First-principles data

## lithium indium gallium selenide (Li₂InGaSe₄) (space group I4̄)
r²SCAN+D3(BJ)-ATM results
heat of formation: -1.05 eV per atom

## titanium nitride (Ti₃N₄) (space group C2/m)
DFT-PBEsol results
remark: without LO-TO splitting
highest-frequency Γ mode without LO–TO splitting: 769 cm-1

## LuInSe2 (space group R3m), +1% biaxial strain in the (0001) plane
DFT (r2SCAN) results
remark: without LO-TO splitting
highest-frequency Γ mode without LO–TO splitting: 166 cm-1

## InAlPBi (space group P222₁), on the lattice of InAlPSb
hybrid DFT (HSE06) results
calculated energy gap: 0.34 eV

## YCuS2 (space group P2/m)
DFT-PBEsol results
remark: doubtful
static dielectric constant κ: 15.5

## magnesium mercury tin phosphide (MgHgSn₂P₄) (space group I4̄), -1.6% uniaxial strain along [001]
LAK results
calculated energy gap: 1.34 eV

## HfIn3N4 (space group Pm-3m), -0.8% biaxial strain in the (110) plane
DFT (r2SCAN) results
remark: without LO-TO splitting
highest-frequency Γ mode without LO–TO splitting: 496 cm-1

## tungsten indium bismuth oxide (WIn₂BiO₈) (space group Cmmm)
DFT (r2SCAN) results
D_calc: 7.990 g cm⁻³
⟨dNN⟩: 2.010 Å
a-axis lattice constant: 6.786 Å
length of lattice vector b: 6.958 Å
lattice constant c: 6.606 Å
average distance from the Bi site to its 6 nearest neighbors: 2.229 Å